Calculated properties

| Formula | Space group | System | Functional | Atomic volume [Å³/atom] |
|---|---|---|---|---|
| AlBCu2Se4 | I-4 | - | DFT-LDA | 18.3 |
| GaZnZr | F-43m | - | GGA-PBEsol | 18.3 |
| Mg2GaSi | Amm2 | -2.25% uniaxial strain along [100] | DFT-LDA | 18.2 |
| Pt3VZn2 | P4/mmm | - | r²SCAN-L | 14.5 |